Calculated properties

[ωB97M-V/SMD//B3LYP-D4] third intermediate in the aqueous cleavage of the Sc-O bond of Sc(OH)2(H2O)-OSi(OH)3 (a cluster model of a silicate of Sc) by H2O2 (keeping its O-O bond), 3 further explicit waters, etchant at 1 mol/L, a path on which the metal first binds the new group; at this point: with the bond whole and a new group other than water on the metal: Wiberg bond order (WBO) of the scandium–oxygen bond to the leaving group = 0.25, IAO-derived charge of the scandium center = 1.34 e, IAO charge on the leaving O = -0.86 e